DFT results

ZnSe(110) (F-43m)/RbO(011) (Immm)
functional: r2SCAN+rVV10 with HSE06 band edges
valence offset (film less substrate): -1.84 eV
conduction offset (film less substrate): -3.00 eV

P42/mnm SnO2(110) on I4/mmm CaO2(001)
functional: r2SCAN+rVV10 with HSE06 band edges
valence offset (film less substrate): -2.04 eV
conduction offset (film less substrate): -4.29 eV

Rb₂P₃(001) (Fmmm)/ZrO₂(11-1) (P2₁/c)
functional: r2SCAN+rVV10 with HSE06 band edges
valence offset (film less substrate): 4.75 eV
conduction offset (film less substrate): 0.90 eV

Cu₂GeSe₃(010) (Cc)/P(010) (Cmce)
functional: r2SCAN+rVV10 with HSE06 band edges
valence offset (film less substrate): -0.55 eV
conduction offset (film less substrate): -0.46 eV

Ba₂CaWO₆(110) (I4/m)/InN(11-20) (P6₃mc)
functional: r2SCAN+rVV10 with HSE06 band edges
valence offset (film less substrate): -2.03 eV
conduction offset (film less substrate): 1.53 eV

PbTiO₃(100) (Pm-3m)/BeO(10-10) (P6₃mc)
functional: r2SCAN+rVV10 with HSE06 band edges
valence offset (film less substrate): 1.10 eV
conduction offset (film less substrate): -5.79 eV

CuAlSe₂(110) (I-42d)/K₂PdCl₆(110) (Fm-3m)
functional: r2SCAN+rVV10 with HSE06 band edges
valence offset (film less substrate): 1.15 eV
conduction offset (film less substrate): 1.32 eV

R-3m CuInO2(01-12) on Pnnm FeAs2(010)
functional: r2SCAN+rVV10 with HSE06 band edges
valence offset (film less substrate): -0.59 eV
conduction offset (film less substrate): -0.22 eV